Calculated properties

A surface Ir atom (bonded to 9 Ir, and to C and Al of the adsorbate; 1.1 Å below the adsorbate-free surface's top heavy atom) beside reacted AlMe2Cl (split into CH3AlCl (on Ir and O) and CH3 (on O)) on Ir(111) with one fcc-bound O atom per four top-layer Ir atoms (2×2 periodicity) (coverage 0.98 per nm²) was studied in r2SCAN+rVV10 (remark: other products may be lower), where its shortest Ir-Ir bond distance equals 2.72 Å, its max. Ir-Ir bond distance equals 2.82 Å, its r(Ir_surf–C_ads) equals 2.18 Å and its r(Ir_surf–Al_ads) equals 2.62 Å.